Calculated properties

Within phonons alone in r2SCAN, at 300 K, NiPdSi2 in P21/m is found to have an electron MFP at 300 K from r²SCAN of 9.0 nm.